{"compound": "AgCuBi", "space_group": "#139", "method": "DFT (r2SCAN)", "density of states N(E) averaged over approximately E_F ± 0.2 eV [states/eV per atom]": 0.410}
{"compound": "Ta5Mn4Ni", "space_group": "P4/mmm", "system": "at 12 GPa", "method": "r2SCAN-L", "density of states N(E) averaged over approximately E_F ± 0.2 eV [states/eV per atom]": 0.564}
{"compound": "MoZrSe3Te", "space_group": "#6", "method": "MS-B86bl", "density of states N(E) averaged over approximately E_F ± 0.2 eV [states/eV per atom]": 0.626}
{"compound": "Ti2Rh", "space_group": "#139", "system": "uniaxial [001] strain of +3%, laterally clamped", "method": "BLYP", "density of states N(E) averaged over approximately E_F ± 0.2 eV [states/eV per atom]": 0.522, "mean carrier speed at the Fermi energy [10⁵ m/s]": 3.871}
{"compound": "Zr3Ir2RhGa3", "space_group": "#189", "method": "r2SCAN+SOC", "density of states N(E) averaged over approximately E_F ± 0.2 eV [states/eV per atom]": 0.486}
{"compound": "Hf3Ta3In2", "space_group": "#107", "method": "hybrid DFT (HSE06)", "density of states N(E) averaged over approximately E_F ± 0.2 eV [states/eV per atom]": 0.512}
{"compound": "SmCo3B2", "space_group": "#191", "method": "PBEsol+SOC", "density of states N(E) averaged over approximately E_F ± 0.2 eV [states/eV per atom]": 1.801, "largest on-site spin moment [Bohr magnetons]": 5.221, "max. abs. orbital moment on a single atom [Bohr magnetons]": 2.134}
{"compound": "TiO", "space_group": "Fm-3m", "method": "DFT (r2SCAN)", "density of states N(E) averaged over approximately E_F ± 0.2 eV [states/eV per atom]": 0.620, "mean carrier speed at the Fermi energy [10⁵ m/s]": 5.866, "arithmetic mean of the Voigt and Reuss shear moduli [GPa]": 69.80, "aggregate Young's modulus Y (VRH) [GPa]": 191.0, "relative energy vs. the P-62m polymorph [meV/atom]": 316.1, "polycrystalline Poisson's ratio ν (Hill average)": 0.368}
{"compound": "PrAgAl3", "space_group": "I4mm", "system": "+0.75% biaxial strain in the (100) plane", "method": "DFT (r2SCAN)", "density of states N(E) averaged over approximately E_F ± 0.2 eV [states/eV per atom]": 0.841, "electron spin polarization in an energy window around E_F [%]": 59.92, "largest on-site spin moment [Bohr magnetons]": 2.083, "strain energy [meV/atom]": -7.161, "average of the two in-plane principal stresses (tension taken as positive) [GPa]": 0.905}
{"compound": "Co4Ga3Ge", "space_group": "#123", "system": "P = 10 GPa", "method": "DFT (r2SCAN)", "density of states N(E) averaged over approximately E_F ± 0.2 eV [states/eV per atom]": 0.388, "electron spin polarization in an energy window around E_F [%]": 42.32, "largest on-site spin moment [Bohr magnetons]": 0.729}
{"compound": "NbPdAg", "space_group": "#107", "system": "at the lattice parameters of ZrPdAg", "method": "DFT (r2SCAN)", "remark": "doubtful: the average over energy may be far from the value at the Fermi level itself, and can even change the other way", "density of states N(E) averaged over approximately E_F ± 0.2 eV [states/eV per atom]": 0.629}
{"compound": "NaAuTe2", "space_group": "#12", "system": "(001) in-plane biaxial strain of +2%", "method": "r2SCAN+rVV10", "density of states N(E) averaged over approximately E_F ± 0.2 eV [states/eV per atom]": 0.168, "mean carrier speed at the Fermi energy [10⁵ m/s]": 8.507}